Calculated properties

At the HSE06 ΔSCF on r2SCAN+rVV10 geometries level, a Hf atom (in C7H11HfN; bonded to N and 5 C, and to 3 O of the surface) of the adsorbed product of the step O-H* + O-Hf(C5H5)(NMe2)2* → (O)2Hf(C5H5)(NMe2)* + HNMe2 (earlier: HfCp(NMe2)3 binds at O-H and loses NMe2 as HNMe2) on hydroxyl-covered monoclinic HfO₂(001) with a bridging OH density of 7.6 × 10¹⁴ cm⁻² (adsorbate coverage of 0.95 per nm²) (remark: its lab check passed, but had no case like this; the product may have lower forms; less sure for a transition metal in a compound) shows a ΔBE(Hf 4f7/2) vs. the substrate peak of -0.06 eV.